Simulation summary

| crystal | space group | system | theory | result |
|---|---|---|---|---|
| Cd2Mg2SeTe3 | No. 38 | - | r2SCAN0 | calculated E_g 3.01 eV |
| ZrHf4C2N3 | No. 107 | - | PET-OMat-S (machine-learned potential) | lowest zone-center optical phonon frequency (negative if imaginary) 87.11 cm^-1 |
| Rh5Nb4As5 | No. 82 | substitutional S on the As site (S_As) (8-fold site), site fraction 1/15 | r2SCAN | lattice constant a 9.303 Å; unit-cell edge length c 5.951 Å; ⟨d_NN⟩ (dopant site, 8-fold coordination) 2.755 Å; per-atom volume change ΔV/V_0 -0.306 % |
| WP2 | C2/m | (100) surface, 11.1 Å film | r2SCAN | mean nearest-neighbour (NN) spacing 2.411 Å; film thickness measured between the outermost atomic centers 9.473 Å; shortest interatomic distance d_min 2.242 Å |
| CrRh2Co | I4/mmm | - | HSE12s | net magnetization 1.51 μB/atom |
| Hg8Cd2S5Se5 | No. 8 | - | HISS | calculated maximum gap around the Fermi energy 0.761 eV; calculated gap between the highest occupied and lowest unoccupied levels 0.761 eV |
| SnNi2Se2S | C2/m | - | SevenNet-l3i5 (machine-learned potential) | formation energy per atom -0.33 eV atom⁻¹ |
| calcite-type scandium borate | - | - | PBEsol | highest Gamma-point phonon wavenumber of the calculated cell 1220 cm^-1 |
| Zn2Cr3HfN2 | No. 8 | - | PBEsol | calculated E_g 0.00 eV |
| Mo3Ge4Si2 | No. 12 | - | r2SCAN | density of states N(E) averaged over approximately E_F ± 0.4 eV 0.158 states/eV per atom |
| CoHfSi3 | No. 65 | - | PBEsol | Debye characteristic temperature from elastic data 492.7 K |
| ThOPo | No. 129 | - | HSE06 | calculated maximum gap around the Fermi energy 1.060 eV; calculated gap between the highest occupied and lowest unoccupied levels 1.060 eV |
| YZr4N4 | I4/m | - | r2SCAN | average volume per atom 14.0 Å³/atom |
| TiMo3Se6Te2 | Imm2 | As substituting for Se (next to 3 Mo), 1 in 12 | r2SCAN+D3(BJ) | density of states N(E) averaged over approximately E_F ± 0.4 eV 0.540 states/eV per atom |
| WScRa2O6 | No. 225 | substitutional Ta on the W site (Ta_W), site fraction 1/4 | HSE06 | density of states N(E) averaged over approximately E_F ± 0.4 eV 0.238 states/eV per atom |
| L12 TiAl3 | Pm-3m | Pb substituting for Al, 1 in 24 | LDA | density of states N(E) averaged over approximately E_F ± 0.4 eV 0.582 states/eV per atom |